Compound	Case	Functional	Shortest bond from adsorbate Al to surface Ni [Å]	Shortest bond from adsorbate Al to surface Al [Å]	Shortest bond from adsorbate H to surface Al [Å]	Shortest bond from adsorbate H to surface Ni [Å]	Al-N bond length within the adsorbate [Å]	Longest C-N bond length within the adsorbate [Å]
AlH3(N(CH3)3) adsorbed on Al/Ni-terminated NiAl(110) precovered with 3.2 CH2CHCH2 per nm²	0.94 nm² surface supercell	rev-vdW-DF2	2.35	2.59	1.97	1.61	2.07	1.49